formula; case; theory; interatomic O-H distance in the activated complex (bond made by the reaction) [Å]; O-H separation at the saddle point (bond broken in the reaction) [Å]; O-Ir distance at the transition state, a bond that the reaction breaks, shorter of two [Å]; O-Ir distance at the transition state, a bond that the reaction breaks, longer of two [Å]; ν_imag of the transition state (lower bound) [cm⁻¹]
clean (110) surface of IrO₂; "etch step *OH + *OH → *O + H2O(g) (H2O forming from OH and a neighbouring OH; once the site has reacted with 2 HF), 1.20 nm² cell"; r2SCAN+rVV10; 1.32; 1.20; 2.07; 3.17; 1421